| compound | space group | functional | volume [Å³/atom] |
|---|---|---|---|
| TiVGe₄ | C2/m | r2SCAN meta-GGA | 15.3 |